Calculated properties

When a neutral carbon-site vacancy (site 6 of 8) in TaSiC₂ (space group R3m) (calculated in a cell of 48 atoms) is calculated with GGA-PBEsol, the density of states within about 0.4 eV of the Fermi level is 0.286 states/eV per atom.
When a neutral cobalt-site vacancy in Ta₄FeCo (space group I422) (24-site supercell, all Δμ = 0 relative to the elemental phases) is calculated with MACE-MPA-0 (machine-learned potential), the defect formation energy is 2.51 eV.